First-principles data

According to HSE06, AsO2 (C2/c, #15) has a calculated smallest direct gap of 3.520 eV.